CoCu3 (Cmmm) (on the lattice of CoPt3) was studied in HISS, where its calculated band gap equals 0.00 eV.
LuScSb (I4/mmm) was studied in DFT (r2SCAN), where its lowest optical phonon at the zone centre (negative if imaginary) equals 68.48 cm⁻¹.
Within PET-MAD-S 1.6 (machine-learned potential), ordered Cd0.625Mg0.375Se0.75Te0.25 (R3m) is found to have a volume of 29.4 Å³/atom.
ordered Sn3.5Ge2.5Pb (Cm) was studied in PET-MAD-S 1.6 (machine-learned potential), where its volume equals 31.7 Å³/atom.